Calculated properties

Within r²SCAN+rVV10, NaHf3S6 (P-3m1) is found to have a plasma frequency along b of 3.24 eV, a plasma frequency along c of 0.22 eV and a highest plasma frequency of any direction of 3.24 eV.